Q: What does PBE+D3(BJ) give for PbSi₃C₄ in P4̄3m (remark: doubtful: it includes the strain energy of another functional's geometry)?
A: The energy relative to the Amm2 ordering is -36.06 meV/atom.

Q: What does PBEsol give for Zr₂SrBaO₆ in P4/mmm?
A: The energy relative to the Amm2 ordering is 2.286 meV/atom.

Q: What does rSCAN give for HfZr3O8 in P-42m (remark: doubtful: it includes the strain energy of another functional's geometry)?
A: The energy relative to the Amm2 ordering is -0.077 meV/atom.